First-principles data

compound, system, method, remark, result
wet-etch step in which aqueous H2O2 breaks the Hf-O bond of the HfO2 cluster model Hf(OH)F2-OHf(OH)3 while keeping its own O-O bond, "3 additional explicit water molecules, 1 M etchant, pathway in which the metal first binds the incoming group", ωB97M-V/SMD//B3LYP-D4, "this method missed its lab check; the change with temperature is unreliable; the metal has fewer neighbors than in many solids, so may react far more easily than its film; the metal may hold too few waters; ωB97M-V's barriers on metals are below measured ones; forms with a further bridge, which can be much lower, were left out", "free energy of activation ΔG_act (80 °C, max. rise from reactants or any prior minimum) 67.8 kJ/mol; base-10 logarithm of the per-bond Eyring rate in s⁻¹ at 80 °C and an etchant concentration of 1 mol L⁻¹ 2.8"
Si–O bond cleavage in Si(OH)F2-OH by H3PO4 with H3O⁺ in aqueous solution, "3 additional explicit water molecules, 1 M preassociated etchant, associative pathway", ωB97M-V/SMD//B3LYP-D4, this method missed its lab check; the change with temperature is unreliable, "free energy of activation ΔG_act (80 °C, max. rise from reactants or any prior minimum) 57.7 kJ/mol; log10(k_Eyring/s⁻¹) per bond at 80 °C with 1 mol/L pre-associated etchant 4.3; free energy of activation ΔG_act (160 °C, max. rise from reactants or any prior minimum) 75.6 kJ/mol; log10(k_Eyring/s⁻¹) per bond at 160 °C with 1 mol/L pre-associated etchant 3.8"
aqueous cleavage of the Si-O bond of Si(OH)2-O in the ring Si(OH)2O(SiH2O) (a cluster model of strained SiO2) by OH⁻ with N(CH3)4⁺, "3 additional explicit water molecules, 1 M preassociated etchant, associative pathway", ωB97M-V/SMD//B3LYP-D4, this method missed its lab check; the change with temperature is unreliable, "free energy of activation ΔG_act (80 °C, max. rise from reactants or any prior minimum) 38.1 kJ/mol; log10(k_Eyring/s⁻¹) per bond at 80 °C with 1 mol/L pre-associated etchant 7.2"
"H2O attack and B-N bond breaking in B(NH2)2-NHB(NH2)2 (cluster representing boron nitride), in water", "neat H₂O, associative path, 3 added explicit H₂O", ωB97M-V/SMD//B3LYP-D4, this method missed its lab check; the change with temperature is unreliable, "free energy of activation ΔG_act (80 °C, max. rise from reactants or any prior minimum) 106.8 kJ/mol; lg(k/s⁻¹) per bond from Eyring theory in pure H2O at 80 °C -2.9; free energy of activation ΔG_act (160 °C, max. rise from reactants or any prior minimum) 121.3 kJ/mol; lg(k/s⁻¹) per bond from Eyring theory in pure H2O at 160 °C -1.7"
"H3PO4-assisted hydrolysis of the Si-O bond in the Si(CH2Cl)(CH3)2-OSiH3 cluster model of a silylated oxide or low-k film, in aqueous solution", "3 more waters included explicitly, 1 mol dm⁻³ etchant, proceeds directly with no adduct", ωB97M-V/SMD//B3LYP-D4, this method missed its lab check; the change with temperature is unreliable, "free energy of activation ΔG_act (80 °C, max. rise from reactants or any prior minimum) 114.4 kJ/mol; base-10 logarithm of the per-bond Eyring rate in s⁻¹ at 80 °C and an etchant concentration of 1 mol L⁻¹ -4.1; free energy of activation ΔG_act (160 °C, max. rise from reactants or any prior minimum) 130.3 kJ/mol; base-10 logarithm of the per-bond Eyring rate in s⁻¹ at 160 °C and an etchant concentration of 1 mol L⁻¹ -2.8"
Si-O bond breaking by HF2⁻(aq) in SiO2 modeled as a Si(OH)2F-OSi(OH)3 cluster, "1 extra explicit H2O, etchant concentration 1 mol/L, stepwise via adduct", ωB97M-V/SMD//B3LYP-D4, this method missed its lab check; the change with temperature is unreliable; with so few waters the barrier may be far off, "free energy of activation ΔG_act (80 °C, max. rise from reactants or any prior minimum) 40.5 kJ/mol; base-10 logarithm of the per-bond Eyring rate in s⁻¹ at 80 °C and an etchant concentration of 1 mol L⁻¹ 6.9"
the aqueous cleavage of the Si-O bond of Si(OH)3-OH by water (helped by H2PO4⁻), "3 further explicit waters, etchant at 1 mol/L, associative path", ωB97M-V/SMD//B3LYP-D4, this method missed its lab check; the change with temperature is unreliable, "free energy of activation ΔG_act (80 °C, max. rise from reactants or any prior minimum) 70.7 kJ/mol; base-10 logarithm of the per-bond Eyring rate in s⁻¹ at 80 °C and an etchant concentration of 1 mol L⁻¹ 2.4; free energy of activation ΔG_act (160 °C, max. rise from reactants or any prior minimum) 87.3 kJ/mol; base-10 logarithm of the per-bond Eyring rate in s⁻¹ at 160 °C and an etchant concentration of 1 mol L⁻¹ 2.4"
wet-chemical oxidation by aqueous H2SO5 of the Si-Si bond of Si(OH)F-Si on a Si(100)-like edge of a 10-atom Si cage cluster passivated with H, "nonconcerted oxidation, 3 additional explicit H₂O, 1 M preformed etchant complex", ωB97M-V/SMD//B3LYP-D4, this method missed its lab check; the change with temperature is unreliable; a lower path may exist, "free energy of activation ΔG_act (80 °C, max. rise from reactants or any prior minimum) 82.3 kJ/mol; log10(k_Eyring/s⁻¹) per bond at 80 °C with 1 mol/L pre-associated etchant 0.7; free energy of activation ΔG_act (130 °C, max. rise from reactants or any prior minimum) 93.2 kJ/mol; log10(k_Eyring/s⁻¹) per bond at 130 °C with 1 mol/L pre-associated etchant 0.8"
"Si(NH2)(OH)2-NH2 + HO2⁻ (O-O intact) in aqueous solution, Si-N bond cleavage (silicon nitride cluster model)", "1 M etchant, 3 more waters treated explicitly, associative channel", ωB97M-V/SMD//B3LYP-D4, this method missed its lab check; the change with temperature is unreliable; ωB97M-V's Si-N barriers are far below those from measured etch rates, "free energy of activation ΔG_act (80 °C, max. rise from reactants or any prior minimum) 44.4 kJ/mol; base-10 logarithm of the per-bond Eyring rate in s⁻¹ at 80 °C and an etchant concentration of 1 mol L⁻¹ 6.3"
breaking of the silicon-silicon bond in SiH(SiH3)2-SiH3 (a molecular model of silicon) by the HF2⁻ ion in water, "1 M etchant, no further explicit water, direct path not via an adduct", ωB97M-V/SMD//B3LYP-D4, "this method missed its lab check; the change with temperature is unreliable; B3LYP-D4 and ωB97M-V disagree, so the saddle may be misplaced; a lower path may exist; with so few waters the barrier may be far off", "free energy of activation ΔG_act (80 °C, max. rise from reactants or any prior minimum) 89.8 kJ/mol; base-10 logarithm of the per-bond Eyring rate in s⁻¹ at 80 °C and an etchant concentration of 1 mol L⁻¹ -0.4"
Mo-O bond breaking by HF2⁻(aq) in MoO3 modeled as a MoO2(OH)-OMoO2OH cluster, "4 additional explicit water molecules, 1 M etchant, pathway in which the metal first binds the incoming group", ωB97M-V/SMD//B3LYP-D4, "this method missed its lab check; the change with temperature is unreliable; the metal has fewer neighbors than in many solids, so may react far more easily than its film; the metal may hold too few waters; ωB97M-V's barriers on metals are below measured ones; forms with a further bridge, which can be much lower, were left out", "free energy of activation ΔG_act (80 °C, max. rise from reactants or any prior minimum) 27.4 kJ/mol; base-10 logarithm of the per-bond Eyring rate in s⁻¹ at 80 °C and an etchant concentration of 1 mol L⁻¹ 8.8"
H2O2-induced oxidation in water of the Al–N linkage in an Al(OH)2(H2O)–NH2 cluster representing AlN, "3 additional explicit water molecules, 1 M etchant, stepwise oxidation", ωB97M-V/SMD//B3LYP-D4, "this method missed its lab check; the change with temperature is unreliable; probably too high, as this functional overestimates saddles with a long O-O bond; the metal has fewer neighbors than in many solids, so may react far more easily than its film; the metal may hold too few waters; ωB97M-V's barriers on metals are below measured ones", "free energy of activation ΔG_act (80 °C, max. rise from reactants or any prior minimum) 161.2 kJ/mol; base-10 logarithm of the per-bond Eyring rate in s⁻¹ at 80 °C and an etchant concentration of 1 mol L⁻¹ -11.0"
water-induced In–P bond scission in aqueous In(OH)2(H2O)-PH2 (a molecular model of InP), "+6 explicit H2O, pure H2O, hydrolysis", ωB97M-V/SMD//B3LYP-D4, "this method missed its lab check; the change with temperature is unreliable; the metal has fewer neighbors than in many solids, so may react far more easily than its film; the metal may hold too few waters; ωB97M-V's barriers on metals are below measured ones", "free energy of activation ΔG_act (80 °C, max. rise from reactants or any prior minimum) 96.0 kJ/mol; lg(k/s⁻¹) per bond from Eyring theory in pure H2O at 80 °C -1.3; free energy of activation ΔG_act (160 °C, max. rise from reactants or any prior minimum) 104.3 kJ/mol; lg(k/s⁻¹) per bond from Eyring theory in pure H2O at 160 °C 0.4"
"aqueous cleavage of the Si-O bond of SiF-O at a corner of the cube Si8O12, whose other corners bear H (a cluster model of SiO2) by F⁻", "1 M etchant, 3 more waters treated explicitly, associative channel", ωB97M-V/SMD//B3LYP-D4, this method missed its lab check; the change with temperature is unreliable, "free energy of activation ΔG_act (80 °C, max. rise from reactants or any prior minimum) 77.5 kJ/mol; base-10 logarithm of the per-bond Eyring rate in s⁻¹ at 80 °C and an etchant concentration of 1 mol L⁻¹ 1.4"
B-O bond cleavage of BF2-OSi(OH)3 (borosilicate glass cluster) by two HF in aqueous solution, "3 additional explicit water molecules, 1 M preassociated etchant, associative pathway", ωB97M-V/SMD//B3LYP-D4, "this method missed its lab check; the change with temperature is unreliable; rough, as its top isn't a saddle", "free energy of activation ΔG_act (80 °C, max. rise from reactants or any prior minimum) 75.0 kJ/mol; log10(k_Eyring/s⁻¹) per bond at 80 °C with 1 mol/L pre-associated etchant 1.8"
aqueous oxidation of the Si-Si bond of SiH(SiH3)(OH)-SiH3 (a silicon cluster model) by H2O2 with F⁻, "nonconcerted oxidation, 3 additional explicit H₂O, 1 M preformed etchant complex", ωB97M-V/SMD//B3LYP-D4, this method missed its lab check; the change with temperature is unreliable, "free energy of activation ΔG_act (80 °C, max. rise from reactants or any prior minimum) 81.3 kJ/mol; log10(k_Eyring/s⁻¹) per bond at 80 °C with 1 mol/L pre-associated etchant 0.8"